Computed values

The reaction Al(py)2* + 3 F* → Al vacancy + AlF3(py)2(g) (py = pyridine) at a top Al atom (originally bonded to 5 F) on α-AlF3(11-20) (1.39 nm² cell) was studied in r2SCAN+rVV10 (remark: not checked against measurements; a state may be metastable), where its E_des of the etch product equals 5.07 eV.
gaseous LaCl2(NiPr2)⁺ (doublet, cation of: dichloro(diisopropylamido)lanthanum) was studied in ωB97X-D3(BJ), where its ZPE correction equals 5.353 eV.
Within hybrid DFT (HSE06), an N vacancy with added 2 H near the interface of Al2O3 on GaN(0001) (0.9 Å into the GaN from interface 2, the N face, (000-1), of GaN against Al2O3) (remark: one site in one model; this method missed its lab check) is found to have a defect transition level (+3/+1) above EV of GaN of 2.33 eV.
iron [Im-3m] (in shear on (123) along [-1-11], other stresses relaxed) was studied in DFT-PBEsol, where its elastic strain energy per atom at a shear strain of 18.7% equals 74.8 meV per atom, its elastic strain energy per atom at a shear strain of 21% equals 88.6 meV per atom and its elastic strain energy per atom at a shear strain of 24.5% equals 108.3 meV per atom.
Within r2SCAN on HSE06 geometries, Mg on B's site in BN [F-43m] (charge 0, spin 1/2, about C3v symmetry, nucleus: Mg with 4 N at 1.82 to 1.87 Å, part of the defect, 1.87 Å from the atom with the most spin) is found to have an e²qQ/h for ²⁵Mg of 13.0 MHz and a ∫(ρ↑ − ρ↓) dV over the atom's Voronoi cell of 0.021 electrons.
Within rev-vdW-DF2, the reaction SiF4* → SiF3* + F* on Si/Ti-terminated C54-TiSi2(131) (axes a < b < c) (remark: not checked against measurements) is found to have a reaction energy at infinite separation of the adsorbed species of -1.47 eV.
IrO(hfac)* -> Ir(hfac)* + O* on the Ir(100) surface (hfac: hexafluoroacetylacetonate) was studied in optB88-vdW//rev-vdW-DF2 (remark: the same calculation in rev-vdW-DF2 missed its lab check; the barrier may be far too high, as the path may not begin at the reactant's lowest pose), where its barrier height from the adsorbed reactant to the transition state equals 0.73 eV.
Within harmonic transition-state theory on RPBE//rev-vdW-DF2, H2* → 2 H* on Cl-precovered Rh(211) (5.6 Cl/nm²) (1.07 nm² cell) is found to have a log10 kf(200 °C) in s⁻¹ of 13.0, a log10 kf(300 °C) in s⁻¹ of 13.1, a log10 kf(400 °C) in s⁻¹ of 13.1, a 300 °C reverse rate constant per site at unit coverages, log10(k/s⁻¹) of 9.6 and a log10 of the unblocked reaction probability per gas-surface encounter at 300 °C (no blocking by the layer) of -1.5.
Within r2SCAN on HSE06 geometries, Ga on Al's site next to N on O's site in θ-Al2O3 [C2/m] (charge 0, spin 1/2, on the Al site with 4 O at a mean 1.77 Å and the O site with 3 Al at a mean 1.79 Å, about C1 symmetry, nucleus: Ga with 3 O at 1.82 to 1.86 Å and 1 N at 1.85 Å, part of the defect, 1.85 Å from the atom with the most spin) is found to have a ⁶⁹Ga quadrupole coupling constant of 20.9 MHz and a ∫(ρ↑ − ρ↓) dV over the atom's Voronoi cell of -0.001 electrons.
A Ga atom (neighbours O at 1.88, 1.88, 1.92 and 2.05 Å; H at 1.68 Å; nearest metal Zn at 3.12 Å; 1.68 Å from the defect) at an O vacancy with one H 2.3 Å away (charge -1; as H on metal; the missing O was bonded to 2 In and 2 Zn; the metals nearest to the vacant site are Zn at 1.6 Å, In at 1.8 Å, Zn at 1.9 Å, In at 2.3 Å and Ga at 3.4 Å) in non-crystalline InGaZnO4 formed by cooling at 270 kelvin per picosecond was studied in DFT (r2SCAN) (remark: such values missed their lab check; a learned potential made the glass; it may ionize in a larger cell; metals trap two of the electrons, and in HSE06 such forms are almost never as stable as charge +1), where its quadrupole interaction constant C_Q of the ⁷¹Ga nucleus equals 19.0 MHz and its ηQ equals 0.37.
The ligand transfer F* + Hacac → acac* + HF, which hands acac to a top Zn atom (originally bonded to 5 F) on ZnF2(110) (1.65 nm² cell) was studied in r2SCAN+rVV10 (remark: not checked against measurements), where its pre-reaction adsorption energy, negative for a bound state equals -1.86 eV, its reaction energy with products still adsorbed, relative to the separated reactants equals -0.90 eV and its ΔE_rxn (separated reactants → separated products, lowest-energy surface configuration found) equals -0.44 eV.
The reaction C5H5* + H* → CpH (ligand's removal by adsorbed hydrogen; following CpH → C5H5* + H*) on unpassivated Ta(110) surface (1.23 nm² cell) was studied in RPBE//r2SCAN+rVV10 (remark: not checked against measurements), where its E_rxn to fully separated products equals 2.53 eV, its E_rxn, adsorbed final state, no desorption equals 0.90 eV and its product desorption energy equals 1.63 eV.
Within DFT (r2SCAN), an O vacancy with added 2 H near the interface of amorphous SiO2 on amorphous InGaZnO4 (model 2) (1.2 Å into the amorphous InGaZnO4 from interface 1) (remark: one site in one model; the defect moves or rebonds away from this site; an unsure charge correction; a lower structure may be missing; the passivant doesn't stay bonded at the defect; not checked against measurements) is found to have a passivation energy with respect to molecular H2 for EF at midgap of amorphous InGaZnO4 (exothermic < 0) of -2.24 eV.
A foreign Co atom on the (0001) crystal face of ruthenium [P63/mmc] (unreconstructed, with the A step (close-packed, with a square microfacet), on the vicinal (01-19) surface with terraces 10.5 Å wide on average, between A and B steps in turn, one Co per 8.1 Å of step, with Co as an adatom on the terrace, in an fcc hollow) was studied in DFT-PBEsol, where its atomic magnetic moment of cobalt equals 1.7 μ_B.
Within transition-state theory on RPBE//r2SCAN+rVV10, the reaction H2O(g) → OH* + H* (dissociative adsorption; OH goes to the In atom and H to the Sb atom) at two bonded surface atoms (bare In and bare Sb) on clean InSb(110) (1.80 nm² cell) (remark: r2SCAN+rVV10 missed its lab check on barriers) is found to have a log10 of the gas-surface reaction rate in s⁻¹ per free site at a reactant gas pressure of 1 Torr and 300 °C of -6.8, a log10 of the gas-surface reaction rate in s⁻¹ per free site at a reactant gas pressure of 1 Torr and 400 °C of -5.4, a log10 of the gas-surface reaction rate in s⁻¹ per free site at a reactant gas pressure of 1 Torr and 500 °C of -4.3, a log k (base 10, s⁻¹) referenced to the adsorbed state, T = 300 °C of 0.8, a log k (base 10, s⁻¹) referenced to the adsorbed state, T = 400 °C of 2.6 and a log k (base 10, s⁻¹) referenced to the adsorbed state, T = 500 °C of 3.9.
Se on S's site next to interstitial H in 2H-MoS2 [P63/mmc] (2H polytype, at the measured lattice, charge 0, C1 symmetry) was studied in hybrid DFT (HSE06), where its d(H–S) at the defect equals 1.383 Å.
A C atom (bonded to 2 F and C, and to Ge of the surface; C-F 1.36 to 1.37 Å, C-C 1.50 Å, C-surface Ge 2.03 Å) of intact adsorbed hexafluorobutadiene on pristine p(2×2)-reconstructed Ge(100) with buckled dimers (coverage 0.78 per nm²) was studied in HSE06 ΔSCF on r2SCAN+rVV10 geometries (remark: its lab check passed, but had no case like this), where its C 1s binding energy (referenced to the vacuum level of the adsorbate-free surface, calibrated to one measured line) equals 293.60 eV.
Within r2SCAN with HSE06 band edges, a Si substitutional on Sr in Aurivillius-phase strontium bismuth tantalate [Cmc21] (remark: a further charge may be stable) is found to have a q_max (stable charge states) of 2 e and a lowest stable charge state of 0.00 e.
An In atom (neighbours O at 2.12, 2.23, 2.24, 2.25, 2.45 and 2.52 Å; H at 1.91 Å; nearest metal In at 3.22 Å; 1.91 Å from the defect) at interstitial H (charge -1; as H on metal; nearest metals In at 1.9 Å, In at 2.0 Å, In at 2.8 Å, In at 3.3 Å and In at 3.6 Å) in In2O3 with an amorphous structure was studied in HSE06 ΔSCF on r2SCAN geometries (remark: not checked against measurements; a learned potential made the glass; usually not the lowest form at this charge; without the cell's charged background, about 0.2 eV higher per unit of positive charge), where its In 3d core-level binding energy shift relative to the In average in the defect-free film equals -0.18 eV.
A Zn atom (bonded to 4 O; 2.83 Å from the defect) at an O vacancy (charge 0; the missing O was bonded to 3 In and 1 Zn; nearest metals In at 2.0 Å, In at 2.1 Å, In at 2.5 Å, Zn at 2.8 Å and In at 3.0 Å) in a-In-Zn-O (cation ratio In:Zn = 2:1) was studied in HSE06 on r2SCAN geometries (remark: such values missed their lab check; a learned potential made the glass; it may ionize in a larger cell), where its ⁶⁷Zn NMR quadrupolar coupling parameter C_Q equals 22.3 MHz.
Within HSE06 ΔSCF on r2SCAN geometries, Co on Al's site in rhombohedral LaAlO3 [R-3c] (charge 0, atom: Al with 6 O at 1.89 to 1.91 Å, 3.8 Å from the defect) (remark: such values missed their lab check, which had only other elements) is found to have an Al 2p core-level binding energy shift from the defect-free crystal of 0.03 eV.
the formation of 2 NH2* from N2H4* on Mo(321) at a precoverage of 2.7 CH2CHCH2 nm⁻² (1.11 nm² cell) was studied in harmonic transition-state theory on RPBE//rev-vdW-DF2 (remark: the layer rearranges into a higher form than its reference, and a lower one may exist), where its log10 kf(200 °C) in s⁻¹ equals 13.0, its log10 kf(300 °C) in s⁻¹ equals 13.1 and its log10 kf(400 °C) in s⁻¹ equals 13.1.
gaseous In(OAc)2 (name: bis(acetato)indium) was studied in G0W0@ωB97X-D3(BJ)//ωB97X-D3(BJ) (remark: not checked against measurements), where its binding energy of the occupied level numbered 13 from the HOMO, degenerate sets counted once equals 16.1 eV, its binding energy of the occupied level numbered 14 from the HOMO, degenerate sets counted once equals 16.4 eV, its binding energy of the occupied level numbered 15 from the HOMO, degenerate sets counted once equals 18.3 eV, its binding energy of the occupied level numbered 16 from the HOMO, degenerate sets counted once equals 18.6 eV, its binding energy of the occupied level numbered 17 from the HOMO, degenerate sets counted once equals 24.2 eV and its binding energy of the occupied level numbered 18 from the HOMO, degenerate sets counted once equals 24.7 eV.
Within hybrid DFT (HSE06), C on O's site next to La on Zr's site in monoclinic ZrO2 [P21/c] (charge 0, spin 1/2, on the O site with 4 Zr at a mean 2.21 Å, about C1 symmetry, nucleus: O with 4 Zr at 2.20 to 2.24 Å, 2.72 Å from the atom with the most spin) is found to have an atomic p spin population ρp (PAW sphere) of 0.008 electrons.